Computed values

Within r2SCAN meta-GGA, beryllium diboride in F4̄3m, no. 216 is found to have a calculated density of 2.55 g/cm^3 and a cohesive energy of 5.40 eV per atom. Experimentally, BeB2 (hexagonal, P6/mmm) has a density of 2.42 g/cm³ (theoretical density).
Within r2SCAN meta-GGA, Au₂HfO₅ in P1̄, no. 2 is found to have a calculated density of 10.31 g/cm^3, an energy relative to competing phases of 72 meV per atom and a cohesive energy of 4.87 eV per atom.
MoPO₄ in Imma, no. 74 was studied in r²SCAN+U, where its calculated density equals 3.87 g/cm^3 and its energy relative to competing phases equals 24 meV per atom.
Al₅BiP₄ in Cmc2₁, no. 36 was studied in r²SCAN+rVV10, where its calculated density equals 3.49 g/cm^3, its energy relative to competing phases equals 52 meV per atom and its cohesive energy equals 4.08 eV per atom.
Within r²SCAN+U, SrFe₄O₇ in P6₃/m, no. 176 is found to have a calculated density of 4.53 g/cm^3 and an energy relative to competing phases of 11 meV per atom.
VCuSi2 in P4/nmm was studied in DFT (PBEsol), where its calculated density equals 5.72 g/cm^3 and its DOS at the Fermi level equals 0.21 per eV per atom.
Zr₃TaMn₃ in P6mm, no. 183 was studied in r2SCAN meta-GGA, where its calculated density equals 8.07 g/cm^3, its energy relative to competing phases equals 57 meV per atom, its cohesive energy equals 5.01 eV per atom and its DOS at the Fermi level equals 0.92 per eV per atom.
YPtGe in Pnma was studied in DFT-LDA, where its calculated density equals 10.69 g/cm^3, its energy relative to competing phases equals -83 meV per atom and its DOS at the Fermi level equals 0.43 per eV per atom.
Re₂Ru₃Os₂Ir₅ in Amm2, no. 38 was studied in r2SCAN meta-GGA, where its calculated density equals 19.91 g/cm^3, its energy relative to competing phases equals 2 meV per atom, its cohesive energy equals 7.30 eV per atom and its DOS at the Fermi level equals 0.64 per eV per atom.
Zn₄SiN₄ in Pc, no. 7 was studied in r2SCAN meta-GGA, where its calculated density equals 5.53 g/cm^3, its energy relative to competing phases equals 30 meV per atom and its cohesive energy equals 3.72 eV per atom.
SrRu₂Si in Cmcm, no. 63 was studied in r2SCAN meta-GGA, where its calculated density equals 6.91 g/cm^3, its energy relative to competing phases equals 187 meV per atom, its cohesive energy equals 5.06 eV per atom and its DOS at the Fermi level equals 0.64 per eV per atom.
HfCrSn₂ in Cmcm, no. 63 was studied in r2SCAN meta-GGA, where its calculated density equals 9.06 g/cm^3, its energy relative to competing phases equals 220 meV per atom, its cohesive energy equals 4.07 eV per atom and its DOS at the Fermi level equals 0.36 per eV per atom.
Within r2SCAN meta-GGA, ScTi₂Mn in Cmcm, no. 63 is found to have a calculated density of 4.38 g/cm^3, an energy relative to competing phases of 64 meV per atom, a cohesive energy of 4.15 eV per atom and a DOS at the Fermi level of 1.24 per eV per atom.
BaSiAs₂S₆ in P2₁, no. 4 (spin-unpolarized) was studied in r2SCAN meta-GGA, where its calculated density equals 3.02 g/cm^3 and its cohesive energy equals 3.82 eV per atom.
Ge₂O₃(TeO₃) in Cm, no. 8 was studied in r2SCAN meta-GGA, where its calculated density equals 6.01 g/cm^3 and its cohesive energy equals 4.47 eV per atom.
ScZrFe3Ru in R3m was studied in DFT (PBEsol), where its calculated density equals 7.88 g/cm^3, its energy relative to competing phases equals 46 meV per atom and its DOS at the Fermi level equals 0.92 per eV per atom.
Within r2SCAN meta-GGA, Ga₂RuO₅ in P1̄, no. 2 is found to have a calculated density of 6.01 g/cm^3 and a cohesive energy of 4.93 eV per atom.
CaAg₄MgO₄ in P6₃/mmc, no. 194 was studied in r2SCAN meta-GGA, where its calculated density equals 7.04 g/cm^3, its energy relative to competing phases equals 151 meV per atom, its cohesive energy equals 3.85 eV per atom and its DOS at the Fermi level equals 0.51 per eV per atom.
Within r²SCAN+U, CuVO₄ in P2₁/m, no. 11 is found to have a calculated density of 4.46 g/cm^3.
MgAlSb in P3m1, no. 156 was studied in r²SCAN+rVV10, where its calculated density equals 3.91 g/cm^3, its energy relative to competing phases equals 64 meV per atom, its cohesive energy equals 3.05 eV per atom and its DOS at the Fermi level equals 0.12 per eV per atom.
Within r2SCAN meta-GGA, Y₄Ge in P2₁/c, no. 14 is found to have a calculated density of 4.77 g/cm^3, an energy relative to competing phases of 50 meV per atom, a cohesive energy of 4.52 eV per atom and a DOS at the Fermi level of 0.55 per eV per atom.
Ca2La2NiTi2N6 in I4/mmm was studied in r2SCAN meta-GGA, where its calculated density equals 5.14 g/cm^3, its energy relative to competing phases equals 26 meV per atom, its cohesive energy equals 5.68 eV per atom and its DOS at the Fermi level equals 0.22 per eV per atom.
Within r²SCAN+rVV10, Zn3O2(TeO3) in P21 (no spin) is found to have a calculated density of 5.28 g/cm^3 and a cohesive energy of 3.82 eV per atom.
Within DFT (PBEsol), Nb5As4 in I4/m is found to have a calculated density of 7.73 g/cm^3, an energy relative to competing phases of 44 meV per atom and a DOS at the Fermi level of 0.36 per eV per atom.